Computed values

BaHI in P4/nmm, +1.12% shear strain between [100] and [001] by PET-OMAD-S+D3(BJ) (machine-learned potential) -> energy relative to the unstrained cell 0.203 meV/atom, shear stress 0.225 GPa
WMoSi4 in #65, +1.5% (100) biaxial strain by DFT (PBE) -> density of states within about 0.2 eV of the Fermi level 0.089 states/eV per atom